Simulation summary

Q: What does r2SCAN meta-GGA give for LaRhPoO6 (No. 149) (remark: doubtful)?
A: The orientationally averaged effective hole mass (harmonic average) is 2.084 m₀.

Q: What does r2SCAN meta-GGA give for SnCd3Te4 (No. 121)?
A: The orientationally averaged effective hole mass (harmonic average) is 0.627 m₀.

Task: estimate the DFT (PBEsol) result for Cd3HgBe2Te6 (P3m1).
Answer: orientationally averaged effective hole mass (harmonic average) 0.168 m₀, polycrystalline shear modulus in the Voigt-Reuss-Hill approximation 17.29 GPa, Young's modulus E in the Hill approximation 45.99 GPa, single-crystal elastic constant C11 65.86 GPa and single-crystal elastic constant C12 30.65 GPa

Q: What does r2SCAN+D3(BJ) give for YScS3 (No. 12)?
A: The orientationally averaged effective hole mass (harmonic average) is 1.081 m₀, the highest phonon frequency at q = 0 for the cell used in the calculation is 344.6 cm^-1 and the mixing enthalpy with respect to P-3m1 Sc2S3 and P-3m1 Y2S3 is 16.79 meV per atom.

Task: estimate the DFT (PBEsol) result for TeSeO4 (No. 26).
Answer: orientationally averaged effective hole mass (harmonic average) 5.170 m₀

Task: estimate the DFT (PBEsol) result for La2CuPS5 (No. 46).
Answer: orientationally averaged effective hole mass (harmonic average) 0.814 m₀, polycrystalline shear modulus in the Voigt-Reuss-Hill approximation 32.47 GPa, Young's modulus E in the Hill approximation 84.20 GPa, Poisson's ratio ν_H in the Hill approximation 0.297 and polycrystalline P-wave velocity 4.753 km/s

Q: What does r2SCAN meta-GGA give for LiAgAl2S4 (No. 121) (remark: doubtful)?
A: The orientationally averaged effective hole mass (harmonic average) is 1.337 m₀.

Task: estimate the r2SCAN meta-GGA result for YCd2NbO6 (No. 146).
Answer: orientationally averaged effective hole mass (harmonic average) 2.330 m₀

Q: What does r2SCAN meta-GGA give for NaBiF4 (No. 123) (remark: doubtful)?
A: The orientationally averaged effective hole mass (harmonic average) is 4.184 m₀.

Task: estimate the WC result for ZnScInSSe3 (No. 1) (remark: doubtful).
Answer: orientationally averaged effective hole mass (harmonic average) 0.899 m₀

Task: estimate the DFT (PBEsol) result for B3PAsSb (No. 8).
Answer: orientationally averaged effective hole mass (harmonic average) 0.252 m₀, polycrystalline shear modulus in the Voigt-Reuss-Hill approximation 118.9 GPa, Young's modulus E in the Hill approximation 276.0 GPa, Poisson's ratio ν_H in the Hill approximation 0.160 and calculated Vickers hardness (empirical relation) 17.96 GPa

Task: estimate the DFT (PBEsol) result for Cs2Na2OAt2 (No. 139) (remark: doubtful).
Answer: orientationally averaged effective hole mass (harmonic average) 1.458 m₀

Task: estimate the DFT (PBEsol) result for Ba3MgCd2O6 (No. 5) (remark: doubtful).
Answer: orientationally averaged effective hole mass (harmonic average) 4.892 m₀

Q: What does DFT (PBEsol) give for KHSe (R3m)?
A: The orientationally averaged effective hole mass (harmonic average) is 0.753 m₀, the single-crystal elastic constant C11 is 24.50 GPa, the single-crystal elastic constant C12 is 14.28 GPa, the single-crystal elastic constant C13 is 9.15 GPa and the single-crystal elastic constant C33 is 18.16 GPa.

Q: What does AM05 give for CdTa2O6 (No. 44)?
A: The orientationally averaged effective hole mass (harmonic average) is 1.941 m₀.

Q: What does DFT-LDA give for Cu4TiTe4 (No. 121) (remark: doubtful)?
A: The orientationally averaged effective hole mass (harmonic average) is 0.837 m₀.

Task: estimate the r2SCAN meta-GGA result for AgBO2 (Cc).
Answer: orientationally averaged effective hole mass (harmonic average) 1.048 m₀

Q: What does r2SCAN meta-GGA give for AuBi3O6 (No. 10) (remark: doubtful: two programs disagree under PBEsol)?
A: The orientationally averaged effective hole mass (harmonic average) is 1.448 m₀.

Q: What does r2SCAN meta-GGA give for YScIn2N4 (No. 12) (remark: doubtful)?
A: The orientationally averaged effective hole mass (harmonic average) is 0.436 m₀.

Q: What does rSCAN give for B1 CsF (+1.6% strain applied along the [001] axis)?
A: The orientationally averaged effective hole mass (harmonic average) is 1.942 m₀, the strain energy per atom is 1.804 meV per atom and the uniaxial stress σ (positive in tension) is 0.665 GPa.

Task: estimate the revTPSS result for Ti2SnO6 (No. 162).
Answer: orientationally averaged effective hole mass (harmonic average) 1.249 m₀

Q: What does r2SCAN meta-GGA give for FrAlS2 (No. 15)?
A: The orientationally averaged effective hole mass (harmonic average) is 2.030 m₀.

Q: What does rVV10 give for HfS2Cl2 (P-1)?
A: The orientationally averaged effective hole mass (harmonic average) is 2.099 m₀, the polycrystalline shear modulus in the Voigt-Reuss-Hill approximation is 15.10 GPa, the Young's modulus E in the Hill approximation is 38.50 GPa, the highest phonon frequency at q = 0 for the cell used in the calculation is 513.2 cm^-1 and the Poisson's ratio ν_H in the Hill approximation is 0.275.

Task: estimate the r2SCAN+SOC result for BePb4SSe4 (No. 160).
Answer: orientationally averaged effective hole mass (harmonic average) 0.562 m₀